Computed values

1. hydroxylated α-cristobalite SiO<sub>2</sub>(101) (4.9 OH/nm², single silanols), etch step (*O)3Sn(OH) + HF(g) + H2O(g) → (*O)3SnF + H2O(g) + H2O(g) (HF replacing OH, with H2O as the proton's relay; Sn in place of the reacting Si atom), 1.63 nm² surface cell: HSE06-D3(BJ)//r2SCAN+rVV10 with a ωB97M-V cluster correction (remark: not checked against measurements; a lower adsorbed state, with the proton already passed, may exist) E<sub>coads</sub> (both molecules before reaction, negative when bound) -1.53 eV
2. asymmetric 50.1° grain boundary (2 -3 0)/(-2 8 -7) (Σ39) in fcc Ir: r2SCAN + Landauer transport (remark: this method missed its lab check) resistance–area product (RA) 0.597 fΩ m², average electron reflection coefficient, incident from the (2 -3 0) grain 55.2 %, average electron reflection coefficient, incident from the (-2 8 -7) grain 54.2 %, G/A (Landauer) 0.9151 ×10¹⁵ S/m²
3. in-layer sulfur interstitial in freestanding single-layer 2H-MoS<sub>2</sub> biaxially stretched by 2%: HSE06 (remark: the same atoms are lower as another defect; such sites, shapes and spins missed their lab check) μ<sub>spin</sub>, net, at charge +2 0.0 μ_B, μ<sub>spin</sub>, net, at charge +1 1 μ_B, μ<sub>spin</sub>, net, at charge 0 0.0 μ_B
4. gas-phase reaction Hf(OMe)4(py) → Hf(OMe)4 + pyridine, py: pyridine: a collision-limit estimate on PBE0-D3(BJ) (remark: not checked against measurements) upper-limit estimate of log10(k<sub>∞</sub> / s⁻¹) at T = 200 °C 11.6, upper-limit estimate of log10(k<sub>∞</sub> / s⁻¹) at T = 300 °C 12.7
5. amorphous In-Ga-Zn oxide (In:Ga:Zn = 1:3:2), O atom (neighbours Ga at 1.85 Å (which has 4 O), Ga at 1.85 Å (4 O), Zn at 1.89 Å (3 O); 2.84 Å from the defect) at an O vacancy (charge 0; the missing O was bonded to 2 Ga and 1 Zn; nearest metals Ga at 1.5 Å, Ga at 1.8 Å, Zn at 2.7 Å, Ga at 3.4 Å and Zn at 3.5 Å), 1 eV broadening, energy scale calibrated to ZnO's measured peak: r2SCAN with half a core hole (remark: not checked against measurements; a learned potential made the glass) O K-edge XANES peak height (absolute cross section, peak 1 of 3) 1.21 Mb, O K-edge absorption cross section at the 2nd of 3 peaks 1.46 Mb, σ<sub>peak</sub> (O K-edge XAS, peak 3 of 3) 0.75 Mb
6. AlN(10-10) surface with each top-layer Al capped by one NH<sub>2</sub> and each top-layer N by one H, band of the scissor of NH2 bonded to Al (6 modes per cell), cell area 0.9 nm²: r2SCAN+rVV10 intensity-weighted centroid of the harmonic frequencies 1560 cm-1, harmonic frequency of the deuterated isotopologue (D replacing H) 1154 cm-1
7. an adlayer of CH3 on Si-terminated NbSi2(10-12), 1.53 nm² cell: optB88-vdW//rev-vdW-DF2 (remark: not checked against measurements; the surface itself rearranges) E<sub>ads</sub> per adsorbate at 6.5 nm⁻² (average, negative = bound) -2.36 eV, E<sub>ads</sub> per adsorbate at 7.8 nm⁻² (average, negative = bound) -2.23 eV, E<sub>ads</sub> per adsorbate at 9.1 nm⁻² (average, negative = bound) -2.09 eV
8. ordered Hf<sub>0.5</sub>Zr<sub>0.5</sub>O<sub>2</sub> (Pc, monoclinic), C incorporated on the O sublattice (C<sub>O</sub>), polar orthorhombic phase, Hf and Zr in alternate (001) planes, charge +1, spin 1/2, on the O site with 2 Hf and 2 Zr at a mean 2.19 Å, about C1 symmetry, nucleus: O with 2 Zr at 2.04 to 2.18 Å and 1 Hf at 2.10 Å, 2.72 Å from the atom with the most spin: r2SCAN on HSE06 geometries (remark: this charge is never the stable one) C<sub>Q</sub>(¹⁷O) 1.32 MHz, Voronoi spin population of the atom 0.035 electrons
9. amorphous gallium zinc oxide with an atomic Ga:Zn ratio of 1:2, O vacancy holding one H (charge 0; as H on metal; the missing O was bonded to 1 Ga and 3 Zn; nearest metals Ga at 2.0 Å, Zn at 2.0 Å, Zn at 2.3 Å, Zn at 2.6 Å and Ga at 3.5 Å): r²SCAN (remark: not checked against measurements; a learned potential made the glass; this form is never the stable one in HSE06) square root of the second central moment of the full EPR spectrum due to In, Ga and H hyperfine interactions 125.5 mT, square root of the second central moment of the full EPR spectrum due to In, Ga and H hyperfine interactions without the nucleus contributing most 2.3 mT, unpaired-spin participation ratio relative to the cell size (about 160 atoms) 0.027
10. amorphous Al<sub>2</sub>O<sub>3</sub> with 7.2×10¹⁴ F atoms/cm², top Al atom (originally bonded to 2 O and 2 F) carrying 3 hfac (the surface has 3 F fewer), 1.11 nm² surface cell: r2SCAN+rVV10 (remark: a state may be metastable; crowded by its periodic images; one patch of a glass that a learned potential made; the surface is metastable, as it has a lower form) Bader net atomic charge (NAC) of Al 2.62 e, combined Bader charge of the ligands -2.68 e, outward displacement of the Al atom 1.83 angstrom, d<sub>min</sub>(Al–surface) 1.81 angstrom, number of bonds anchoring the aluminum atom to the surface that remain 1
11. Mo((CH3)3CN)2(N(CH3)2)2 adsorbed on Mo(110) precovered with 14.3 Zn per nm², surface cell area 1.75 nm²: rev-vdW-DF2 (remark: this method missed its lab check on clean surfaces) E<sub>ads</sub> (negative if bound) -1.18 eV
12. hexagonal GeO<sub>2</sub>, S incorporated on the O sublattice (S<sub>O</sub>), charge 0, atom: Ge with 3 O at 1.75 to 1.76 Å and 1 S at 2.17 Å, 2.2 Å from the defect: r²SCAN ground-state q<sub>Bader</sub>(Ge) 2.26 e, change in Ge Bader charge relative to the perfect crystal -0.26 e